Calculated properties

NaHg2F5 in Cmcm | hybrid DFT (HSE06) | calculated direct gap E$_{g}$^dir: 3.49 eV | calculated band gap including spin-orbit coupling: 3.10 eV | calculated direct band gap with SOC: 3.37 eV
monoclinic BaSeF in No. 12 | hybrid DFT (HSE06) | calculated direct gap E$_{g}$^dir: 2.98 eV | calculated band gap including spin-orbit coupling: 2.92 eV
LaPdSb in F-43m | hybrid DFT (HSE06) | calculated direct gap E$_{g}$^dir: 1.35 eV | calculated band gap including spin-orbit coupling: 0.49 eV | calculated direct band gap with SOC: 1.12 eV
monoclinic SrCd(SeO$_{3}$)$_{2}$ in No. 14 | hybrid DFT (HSE06) | calculated direct gap E$_{g}$^dir: 5.80 eV | calculated band gap including spin-orbit coupling: 5.74 eV